Within r2SCAN, Ca4CuAg3 (Pmm2) is found to have a unscreened plasma energy of free electrons of 4.81 eV, a least unscreened plasma energy over polarisations of 4.11 eV, a lowest plasmon of 8.58 eV, a plasmonic quality −ε1/ε2 at 633 nm of 1.0, a sunlight absorbed by an opaque piece of 29 % and a daylight through a 10 nm film of 43 %.
Within r2SCAN, Ca2Pd5Au2In (P4/mbm) is found to have a unscreened plasma energy of free electrons of 3.55 eV, a least unscreened plasma energy over polarisations of 2.67 eV, a lowest plasmon of 7.42 eV, a plasmonic quality −ε1/ε2 at 633 nm of 0.13, a sunlight absorbed by an opaque piece of 42 % and a daylight through a 10 nm film of 30 %.
Within r2SCAN, elemental magnesium (P6_3/mmc) is found to have a unscreened plasma energy of free electrons of 7.51 eV, a least unscreened plasma energy over polarisations of 7.21 eV, a lowest plasmon of 10.82 eV, a plasmonic quality −ε1/ε2 at 633 nm of 3.7, a sunlight absorbed by an opaque piece of 8 % and a daylight through a 10 nm film of 26 %.
Within r2SCAN, LaNi4P12 (Im-3) is found to have a unscreened plasma energy of free electrons of 3.29 eV, a lowest plasmon of 17.95 eV, a sunlight absorbed by an opaque piece of 44 %, a daylight through a 10 nm film of 25 % and a mean interband ε2 from 800 to 2500 nm of 39.
Mg5Ga4Al4 (I4/m) was studied in r2SCAN, where its unscreened plasma energy of free electrons equals 5.58 eV, its least unscreened plasma energy over polarisations equals 5.03 eV, its lowest plasmon equals 13.69 eV, its plasmonic quality −ε1/ε2 at 633 nm equals 0.35, its sunlight absorbed by an opaque piece equals 26 % and its daylight through a 10 nm film equals 9 %.
YPt2Zn9 (I41/amd) was studied in r2SCAN, where its unscreened plasma energy of free electrons equals 3.29 eV, its least unscreened plasma energy over polarisations equals 3.04 eV, its lowest plasmon equals 12.91 eV, its plasmonic quality −ε1/ε2 at 633 nm equals 0.35, its sunlight absorbed by an opaque piece equals 34 % and its daylight through a 10 nm film equals 22 %.
Within r2SCAN, Y4Pd2Cu (R-3m) is found to have a unscreened plasma energy of free electrons of 3.71 eV, a lowest plasmon of 11.38 eV, a plasmonic quality −ε1/ε2 at 633 nm of 0.58, a sunlight absorbed by an opaque piece of 40 %, a daylight through a 10 nm film of 50 % and a width of hyperbolic range of 0.00 eV.
Ag4Te3 (Fd-3m) was studied in r2SCAN+rVV10, where its unscreened plasma energy of free electrons equals 1.92 eV, its lowest plasmon equals 1.97 eV, its width of clear window above plasmon equals 0.48 eV, its plasmonic quality −ε1/ε2 at 633 nm equals 0.35, its sunlight absorbed by an opaque piece equals 54 % and its daylight through a 10 nm film equals 89 %.
Ta14WSn (Cmmm) was studied in r2SCAN, where its unscreened plasma energy of free electrons equals 4.54 eV, its least unscreened plasma energy over polarisations equals 3.74 eV, its lowest plasmon equals 21.39 eV, its plasmonic quality −ε1/ε2 at 633 nm equals 0.18, its sunlight absorbed by an opaque piece equals 37 % and its daylight through a 10 nm film equals 27 %.
Within r2SCAN, NiPdGe2 (P2_1/m) is found to have a unscreened plasma energy of free electrons of 4.99 eV, a least unscreened plasma energy over polarisations of 4.60 eV, a lowest plasmon of 18.21 eV, a sunlight absorbed by an opaque piece of 42 %, a daylight through a 10 nm film of 21 % and a width of hyperbolic range of 0.00 eV.
Within r2SCAN, SrRh(BO3)2 (R-3) is found to have a unscreened plasma energy of free electrons of 1.00 eV, a least unscreened plasma energy over polarisations of 0.43 eV, a lowest plasmon of 0.82 eV, a width of clear window above plasmon of 0.72 eV, a sunlight absorbed by an opaque piece of 83 % and a daylight through a 10 nm film of 82 %.
Zr3SiN (Cmcm) was studied in r2SCAN, where its unscreened plasma energy of free electrons equals 3.32 eV, its least unscreened plasma energy over polarisations equals 2.32 eV, its lowest plasmon equals 17.07 eV, its sunlight absorbed by an opaque piece equals 47 %, its daylight through a 10 nm film equals 29 % and its width of hyperbolic range equals 0.00 eV.
Ca3La3Au4 (Amm2) was studied in r2SCAN, where its unscreened plasma energy of free electrons equals 2.21 eV, its least unscreened plasma energy over polarisations equals 1.95 eV, its lowest plasmon equals 3.48 eV, its width of clear window above plasmon equals 0.00 eV, its plasmonic quality −ε1/ε2 at 633 nm equals 0.81 and its sunlight absorbed by an opaque piece equals 35 %.
Within r2SCAN, YSc2Mg5 (I4/mmm) is found to have a unscreened plasma energy of free electrons of 3.30 eV, a least unscreened plasma energy over polarisations of 3.06 eV, a lowest plasmon of 11.82 eV, a plasmonic quality −ε1/ε2 at 633 nm of 0.17, a sunlight absorbed by an opaque piece of 40 % and a daylight through a 10 nm film of 25 %.
LaRh2Si2 (I4/mmm) was studied in r2SCAN, where its unscreened plasma energy of free electrons equals 4.10 eV, its least unscreened plasma energy over polarisations equals 3.43 eV, its lowest plasmon equals 15.05 eV, its sunlight absorbed by an opaque piece equals 47 %, its daylight through a 10 nm film equals 34 % and its width of hyperbolic range equals 0.00 eV.
ScCoCu (Imma) was studied in r2SCAN, where its unscreened plasma energy of free electrons equals 3.53 eV, its least unscreened plasma energy over polarisations equals 3.39 eV, its lowest plasmon equals 12.65 eV, its plasmonic quality −ε1/ε2 at 633 nm equals 0.12, its sunlight absorbed by an opaque piece equals 39 % and its daylight through a 10 nm film equals 21 %.
Within r2SCAN, MgNi6Ga5 (Cmmm) is found to have a unscreened plasma energy of free electrons of 6.19 eV, a least unscreened plasma energy over polarisations of 5.89 eV, a lowest plasmon of 16.97 eV, a plasmonic quality −ε1/ε2 at 633 nm of 0.11, a sunlight absorbed by an opaque piece of 39 % and a daylight through a 10 nm film of 39 %.
Within r2SCAN, BaYTl2 (P4/mmm) is found to have a unscreened plasma energy of free electrons of 4.36 eV, a least unscreened plasma energy over polarisations of 3.05 eV, a lowest plasmon of 9.96 eV, a plasmonic quality −ε1/ε2 at 633 nm of 0.38, a sunlight absorbed by an opaque piece of 41 % and a daylight through a 10 nm film of 26 %.
SrMo4O12 (Im-3m) was studied in r2SCAN+U, where its unscreened plasma energy of free electrons equals 4.22 eV, its lowest plasmon equals 1.72 eV, its width of clear window above plasmon equals 0.97 eV, its sunlight absorbed by an opaque piece equals 51 %, its daylight through a 10 nm film equals 94 % and its mean interband ε2 from 800 to 2500 nm equals 0.73.
La2Pd6GaB (Pmmn) was studied in r2SCAN, where its unscreened plasma energy of free electrons equals 2.82 eV, its least unscreened plasma energy over polarisations equals 2.69 eV, its lowest plasmon equals 10.92 eV, its plasmonic quality −ε1/ε2 at 633 nm equals 0.02, its sunlight absorbed by an opaque piece equals 45 % and its daylight through a 10 nm film equals 31 %.
Within r2SCAN, Mg2Rh3Ge2 (R3m) is found to have a unscreened plasma energy of free electrons of 4.82 eV, a least unscreened plasma energy over polarisations of 3.74 eV, a lowest plasmon of 18.27 eV, a plasmonic quality −ε1/ε2 at 633 nm of 0.26, a sunlight absorbed by an opaque piece of 42 % and a daylight through a 10 nm film of 31 %.
Within r2SCAN, Sc3Cu7Zn2 (R-3m) is found to have a unscreened plasma energy of free electrons of 4.41 eV, a least unscreened plasma energy over polarisations of 4.33 eV, a lowest plasmon of 12.18 eV, a plasmonic quality −ε1/ε2 at 633 nm of 0.78, a sunlight absorbed by an opaque piece of 33 % and a daylight through a 10 nm film of 38 %.
Within r2SCAN, Na5Sn2 (R-3m) is found to have a unscreened plasma energy of free electrons of 2.85 eV, a least unscreened plasma energy over polarisations of 2.35 eV, a lowest plasmon of 9.74 eV, a sunlight absorbed by an opaque piece of 55 %, a daylight through a 10 nm film of 24 % and a width of hyperbolic range of 0.00 eV.
YRuGa3 (Pm-3m) was studied in r2SCAN, where its unscreened plasma energy of free electrons equals 3.43 eV, its lowest plasmon equals 16.03 eV, its sunlight absorbed by an opaque piece equals 47 %, its daylight through a 10 nm film equals 20 % and its mean interband ε2 from 800 to 2500 nm equals 22.